First-principles data

We ran PBEsol ΔSCF on HSE06 geometries on a Ge atom (bonded to 3 Si at 2.42 to 2.71 Å and 1 Ge at 2.44 Å; 3.5 Å from the defect's centre; 6.5 Å into the Si0.75Ge0.25 from the other interface) at a Si vacancy (charge -2; 8.9 Å into the Si0.75Ge0.25 from the interface) in a stack of SiO<sub>2</sub>/Si<sub>0.75</sub>Ge<sub>0.25</sub>(001) stack with the Si<sub>0.75</sub>Ge<sub>0.25</sub> coherently strained to silicon (remark: atoms' shifts narrowly missed their lab check; one small model of the interface; the alloy is an ordered stand-in) and found that its Ge 2p core-level shift (CLS) referenced to the same atom in the defect-free cell is -0.86 eV, its initial-state Ge 2p binding energy shift relative to the same atom in the defect-free structure is -0.77 eV and its Ge 2p chemical shift due to final-state effects, relative to the same atom in the defect-free system is -0.09 eV.

When the complex formed by Mg on a lattice site and O on a lattice site in C (space group Fd-3m, #227) (charge +2, spin 1, about C3v symmetry, nucleus: C with 4 C at 1.53 to 1.54 Å, 3.71 Å from the atom with the most spin, mean of 6 alike) is calculated with r2SCAN on HSE06 geometries, the net spin within the atom's Voronoi cell is 0.011 electrons.

We ran harmonic transition-state theory on r2SCAN+rVV10//rev-vdW-DF2 on the reaction Si3H8* → SiH3SiH2* + SiH3* on Si-terminated PtSi(011) (axes b < a < c) precovered with 5.1 F per nm² (1.58 nm² surface supercell) (remark: the same calculation in rev-vdW-DF2 missed its lab check on clean surfaces' barriers; the barrier may be too high, as the path starts above the reactants' lowest state; the surface itself rearranges; the layer rearranges into a higher form than its reference, and a lower one may exist) and found that its log10 k<sub>b</sub> (s⁻¹ per site, unit coverages) at 300 °C is -22.1 and its log10 γ (reaction probability per gas-phase collision with the surface, no blocking by the layer, 300 °C) is -32.2.

When the elementary step Pt(cyclo[C(CH<sub>2</sub>)CHCHCHCH])(ads) → Pt(ads) + cyclo[C(CH<sub>2</sub>)CHCHCHCH](ads) on the Pt(111) surface is calculated with harmonic transition-state theory on r2SCAN+rVV10//rev-vdW-DF2 (remark: the same calculation in rev-vdW-DF2 missed its lab check on barriers; an adsorbate's ring lies on the surface, and has nearly left its metal), the log10 of the forward rate constant in s⁻¹ at 200 °C is 8.4, the log10 of the forward rate constant in s⁻¹ at 300 °C is 9.1 and the log10 of the forward rate constant in s⁻¹ at 400 °C is 9.6.

When gaseous Al(SiH3)3 (name: tris(silyl)aluminium) is calculated with binary-encounter-Bethe (BEB) theory on G0W0 levels//ωB97X-D3(BJ) (remark: not checked against measurements), the 10 eV total electron ionisation (EI) cross-section is 0.266 Å², the 12 eV total electron ionisation (EI) cross-section is 1.24 Å², the 15 eV total electron ionisation (EI) cross-section is 4.39 Å², the 20 eV total electron ionisation (EI) cross-section is 9.40 Å², the 30 eV total electron ionisation (EI) cross-section is 15.3 Å² and the 50 eV total electron ionisation (EI) cross-section is 18.3 Å².

When the reaction Al(N(CH3)3)* → Al* + N(CH3)3* on Al/Cu-terminated θ-CuAl2(101) is calculated with RPBE//rev-vdW-DF2 (remark: this method puts whole depositions too far uphill), the reaction energy at infinite separation of the adsorbed species is 0.30 eV.

We ran LAK on r2SCAN geometries on a Zn atom (bonded to 4 O; 3.58 Å from the defect) at an O vacancy with one H 2.1 Å away (charge -1; as H on metal; the missing O was bonded to 1 Ga and 2 Zn; the metals nearest to the vacant site are Zn at 1.4 Å, Ga at 1.6 Å, Zn at 2.8 Å, Zn at 3.4 Å and Zn at 3.6 Å) in amorphous-phase InGaZnO<sub>4</sub> (remark: such values missed their lab check; a learned potential made the glass; metals trap two of the electrons, and in HSE06 such forms are almost never as stable as charge +1) and found that its ⁶⁷Zn C_Q is 45.3 MHz.

When the gas-phase protolysis Ru(C2H5)Cp(CO)2 + PH3 → Ru(PH2)Cp(CO)2 + C2H6 is calculated with transition-state theory with Eckart tunneling on ωB97M-V//ωB97X-D3(BJ) (remark: this method missed its lab check on rates; part of the path wasn't followed, so the barrier may be higher), the log₁₀ of the rate coefficient in cm³ molecule⁻¹ s⁻¹ at 100 °C in the high-pressure limit is -41.4, the log₁₀ of the rate coefficient in cm³ molecule⁻¹ s⁻¹ at 200 °C in the high-pressure limit is -35.5, the log₁₀ of the rate coefficient in cm³ molecule⁻¹ s⁻¹ at 300 °C in the high-pressure limit is -31.6 and the log₁₀ of the rate coefficient in cm³ molecule⁻¹ s⁻¹ at 400 °C in the high-pressure limit is -28.8.

When the etch step (*N)2SiF2 + HF(g) + HF(g) → (*N)SiF3 + *NH + HF(g) (HF breaking the Si-N back bond, with a second HF as the proton's relay; once the site has reacted with 1 HF; the site also has a dative bond to *NH2) on NH<sub>2</sub>/NH-terminated β-Si<sub>3</sub>N<sub>4</sub>(0001) (6.0 and 6.0 nm⁻², respectively) (surface unit cell of 1.50 nm²) is calculated with r2SCAN+rVV10 (remark: not checked against measurements; a proton is already shared or passed in the adsorbed state), the E<sub>coads</sub> of both molecules before reaction (negative if bound) is -1.71 eV.

We ran r2SCAN+rVV10 on the reaction O-Ni(iPr-amd)* + H2 → O-NiH* + HiPr-amd (co-reactant's ligand exchange; following O-H* + Ni(iPr-amd)2 → O-Ni(iPr-amd)* + HiPr-amd; the grafted Ni is bonded to one O and one OH of the surface; iPr-amd = N,N'-diisopropylacetamidinato) on alpha-cristobalite SiO<sub>2</sub> (101) surface, single silanol coverage 4.9 /nm² (surface cell area 1.63 nm²) (remark: the reference surface isn't in its lowest form; the reference surface relaxed to a lower form; the saddle may be that of another motion) and found that its difference in zero-point energy between the transition state and the separated reactants is 0.14 eV.

We ran r2SCAN+rVV10 on a surface Ga atom (bonded to 5 O, and to Cl of the adsorbate; 1.8 Å below the adsorbate-free surface's top heavy atom) beside reacted SiMe3Cl (split into C3H9Si (on O) and Cl (on Ga)) on hydroxylated β-Ga2O3(010), with 5.8 terminal OH and 5.8 bridging OH per nm² (coverage 0.73 per nm²) (remark: other products may be lower) and found that its shortest Ga–O bond length is 1.91 Å, its largest bonded Ga–O distance is 2.10 Å and its Ga(surface)-Cl(adsorbate) bond distance is 2.49 Å.

We ran r2SCAN+rVV10 on the band of the symmetric C-H stretch of CH3 bonded to Si (3 modes per cell) at the reacting site after the step SiMe3(NMe2) → SiMe3* + NMe2* on bare (-111) surface of monoclinic ZrO<sub>2</sub> (1.3 nm² supercell) (remark: such values missed their lab check in r2SCAN+rVV10; the product may have lower forms) and found that its ω<sub>harm</sub> (intensity-weighted mean) is 3003 1/cm, its ν<sub>anh</sub> (Morse estimate) is 2875 1/cm and its harmonic band position after H → D exchange is 2158 1/cm.

We ran PBEsol on HSE06 geometries on the complex formed by Mg replacing Al and Si replacing Al in wurtzite AlN (charge +1, spin 1/2, about C1 symmetry, nucleus: Al with 4 N at 1.89 to 1.90 Å, 2.87 Å from the atom with the most spin) and found that its net spin within the atom's Voronoi cell is -0.002 electrons.

We ran DD-PBE0 on HSE06 geometries on the complex formed by Fe replacing Ga and Li replacing Ga in α-GaN (charge 0, spin 5/2, about C1 symmetry, nucleus: Fe with 4 N at 1.85 to 1.95 Å, part of the defect and with the most spin) (remark: transition-metal guests' couplings missed their lab check; the ground state is unsure; may be spin-contaminated; the orbital term is left out, and may be large) and found that its A<sub>iso</sub>(⁵⁷Fe) is -11.8 MHz and its anisotropic ⁵⁷Fe hyperfine coupling constant b (A∥ = a + 2b) is -1.32 MHz.

When H at an interstitial site near the interface between (1-100)-oriented 4H-SiC and its SiO<sub>2</sub> overlayer (distance to interface 2 = 1.8 Å, in a-SiO<sub>2</sub>, CN(O) = 1 at q = +1, CN(O) = 1 at q = -1) is calculated with HISS (remark: one site in one model; involves a charge that breaks a bond of the interface's own; the H stays a proton, with its electrons on the stack's own atoms; the same calculation in HSE06 missed its lab check), the effective electron correlation energy, U_eff, of the defect in charge state 0 is 0.85 eV.

When an unsupported (-111) nanosheet comprising 6 cationic layers of m-HfO<sub>2</sub> (P21/c) (H<sub>2</sub>O coverage of 2 per face, 2 Gd in place of Hf and 1 missing O per 44 Å² cell, dopants in the second cation plane from the surface) is calculated with r2SCAN+rVV10 (remark: this method missed its lab check), the segregation energy (mid-film reference, negative values favorable) is -0.273 eV per Gd.

We ran r2SCAN+rVV10 on Ca-Si co-doped wurtzite GaN with 8.33% Ca and 8.33% Si on the cation sites ((0001) film, biaxial strain ε = 0%, one quasi-random cation arrangement in a Ga<sub>40</sub>Ca<sub>4</sub>Si<sub>4</sub>N<sub>48</sub> cell) and found that its Ga effective coordination number is 3.9, its average length of bonds to Ga is 1.944 Å, its Ca effective coordination number is 4.0, its average length of bonds to Ca is 2.232 Å, its Si effective coordination number is 3.9 and its average length of bonds to Si is 1.790 Å.

When the surface reaction CHCHCHC_ads → CHCHCH_ads + C<sub>ads</sub> over Rh(100) is calculated with r2SCAN+rVV10//rev-vdW-DF2 (remark: the same calculation in rev-vdW-DF2 missed its lab check), the transition-state energy relative to the adsorbed reactant is 0.66 eV.

When a Ga atom (bonded to 4 O; 3.46 Å from the defect) at interstitial H (charge -1; as a hydroxyl; nearest metals Zn at 2.4 Å, Ga at 2.5 Å, Ga at 2.6 Å, Zn at 2.6 Å and Ga at 2.9 Å) in amorphous Ga-Zn-O with Ga:Zn = 1:1 is calculated with LAK on r2SCAN geometries (remark: such values missed their lab check; a learned potential made the glass; metals trap two of the electrons), the gallium-71 quadrupolar coupling C_Q is -9.2 MHz.

When the oxidative attack of H<sub>2</sub>O<sub>2</sub> on the Si–Si bond of SiH(SiH<sub>3</sub>)<sub>2</sub>–SiH<sub>3</sub> (a cluster representing silicon) in water (reactants plus 2 explicit H2O, etchant conc. 1 M, multistep oxidative route) is calculated with LC-ωPBE-D3(BJ)/SMD//B3LYP-D4 (remark: this method missed its lab check; the change with temperature is unreliable), the log₁₀(k<sub>TST</sub>/s⁻¹) per bond (80 °C, [etchant] = 1 M) is -10.5.

When a B atom (bonded to 3 C, and to 3 Ir of the surface) of intact adsorbed BMe3 on adsorbate-free Ir(111) (at a coverage of 0.98/nm²) is calculated with r2SCAN ΔSCF on r2SCAN+rVV10 geometries (remark: its lab check passed, but had no case like this; at best metastable, as a reacted form is lower), the B 1s binding energy (referenced to the Fermi level, calibrated to one measured line) is 189.06 eV.

We ran rev-vdW-DF2 on AlCl₃ adsorbed on Al-terminated RuAl(100) precovered with 2.5 acac per nm² (1.61 nm² cell, acac: acetylacetonate) and found that its net Bader charge of the adsorbate is -0.10 e, its work function change upon adsorption, ΔΦ is 0.32 eV and its highest harmonic vibrational frequency of the adsorbate is 473 1/cm.

We ran r²SCAN on a Ga atom (with a share of the trapped electrons; neighbours O at 1.89, 1.92 and 1.92 Å; nearest metal Zn at 2.57 Å; 1.57 Å from the defect) at an O vacancy (charge 0; the missing O was bonded to 1 In, 1 Ga and 2 Zn; nearest metals Ga at 1.6 Å, Zn at 1.7 Å, In at 2.1 Å, Zn at 2.6 Å and Ga at 3.3 Å) in non-crystalline In–Ga–Zn oxide with [In]:[Ga]:[Zn] = 1:1:4 (remark: a learned potential made the glass) and found that its increase in s-electron count within the atomic sphere relative to the same atom without the defect is 0.09.

When the complex formed by B replacing C and Ge replacing Si in 4H-SiC (4H polytype, charge 0, spin 1/2, on the hexagonal site of Si and the quasi-cubic site of C, about C1 symmetry, nucleus: Ge with 3 C at 1.94 to 1.99 Å and 1 B at 2.01 Å, part of the defect, 2.01 Å from the atom with the most spin) is calculated with DD-PBE0 on HSE06 geometries (remark: the isotropic part lacks core polarization), the a<sub>iso</sub>(⁷³Ge) is -1.38 MHz and the b(⁷³Ge) (hyperfine tensor with A∥ = a + 2b) is -6.76 MHz.

We ran ωB97M-V//ωB97X-D3(BJ) on the gas-phase reaction MoCp2 + C6H5OH → MoH(OC6H5)Cp2 (second reactant: a molecular model of a phenolic hydroxyl; surface modeled: an oxidised carbon mask, or a resist) (remark: not checked against measurements) and found that its Δ‡H at 298 K (singlet PES, referenced to separated reactants) is 41.7 kJ mol⁻¹.

We ran r2SCAN with HSE06 band edges on interstitial Ti in Ga3AlP4 (space group P-43m) (an ordered alloy) (remark: a lower state may be missing; less sure for a partly filled d or f shell; a charge may not be stable) and found that its ε(0/-1) − E<sub>v</sub> is 2.28 eV and its E<sub>c</sub> − ε(0/-1) is 0.00 eV.

When gaseous Ru(O2CH)3 (name: tris(formato)ruthenium) is calculated with G0W0@ωB97X-D3(BJ)//ωB97X-D3(BJ) (remark: not checked against measurements), the binding energy of occupied level 1 counted down from the HOMO, degenerate levels counted once is 9.6 eV, the binding energy of occupied level 2 counted down from the HOMO, degenerate levels counted once is 10.0 eV, the binding energy of occupied level 3 counted down from the HOMO, degenerate levels counted once is 10.3 eV, the binding energy of occupied level 4 counted down from the HOMO, degenerate levels counted once is 11.6 eV, the binding energy of occupied level 5 counted down from the HOMO, degenerate levels counted once is 12.0 eV and the binding energy of occupied level 6 counted down from the HOMO, degenerate levels counted once is 12.1 eV.

When the reaction NH3* + F* → NH2* + HF* on Mo(321) precovered with 10.8 F per nm² (1.11 nm² cell) is calculated with rev-vdW-DF2 (remark: this method missed its lab check on clean surfaces' barriers; it binds differently on the clean surface), the transition-state energy relative to that on the clean surface, both referenced to the gas phase is 1.38 eV.

When gaseous AlMe (name: methylaluminium) is calculated with binary-encounter-Bethe (BEB) theory on G0W0 levels//ωB97X-D3(BJ) (remark: not checked against measurements), the electron ionization (EI) cross-section peak energy is 54 eV.

We ran LAK on r2SCAN geometries on a Ga atom (bonded to 5 O; to 4 O without the defect; 2.40 Å from the defect) at interstitial H (charge +1; as a hydroxyl; nearest metals Ga at 2.4 Å, In at 2.6 Å, Ga at 2.8 Å, Ga at 2.9 Å and In at 3.0 Å) in amorphous In-Ga-O with In:Ga = 2:1 (remark: such values missed their lab check; a learned potential made the glass; the sign means little, as η is near 1) and found that its gallium-71 quadrupolar coupling C_Q is -23.2 MHz.

When In-P bond oxidation in an aqueous medium with H<sub>2</sub>O<sub>2</sub> as the oxidizing agent (InP represented by an In(OH)<sub>2</sub>(H<sub>2</sub>O)-PH<sub>2</sub> cluster) (1 explicit waters beyond the reactants, c(etchant) = 1 mol/L, multistep oxidation) is calculated with DLPNO-CCSD(T)/CBS//B3LYP-D4 plus ωB97M-V/SMD solvation (remark: this method missed its lab check; includes the metal's uptake of water; the metal may hold too few waters), the Gibbs free energy of the reactant complex relative to the separated reactants at 25 °C is 4.4 kJ mol⁻¹, the Gibbs energy of the first transition state relative to the separated reactants (P-O forms, O-O breaks and H transfer, 25 °C) is 99.5 kJ/mol, the relative free energy of intermediate 1 from the separated reactants, post oxidant splitting, bond intact and no new group except water on the metal, 25 °C is -315.4 kJ mol⁻¹, the ΔG‡(TS2) with respect to the separated reactants for In–O bond formation at 25 °C is -307.5 kJ mol⁻¹, the Gibbs energy of the second intermediate relative to the separated reactants (with the bond whole and a new group other than water on the metal after the oxidant has split, 25 °C) is -316.5 kJ/mol and the Gibbs energy of the third intermediate relative to the separated reactants (with the bond whole and a new group other than water on the metal after the oxidant has split, 25 °C) is -293.1 kJ/mol.

When O_i near the a-Al<sub>2</sub>O<sub>3</sub>/a-In<sub>3</sub>GaZn<sub>2</sub>O<sub>8</sub> interface (z = 5.0 Å into a-Al<sub>2</sub>O<sub>3</sub> (z = 0 at interface 2), bonding neighbors: q = 0, 2 Al + 1 O, and q = -2, 3 Al) is calculated with HSE (remark: one site in one model), the total spin magnetization in charge state 0 is 0.00 μ_B, the minimum bond length at the O atom (O–O bond), charge state 0 is 1.453 Å and the q<sub>IAO</sub>(O), charge state 0 is -0.46 e.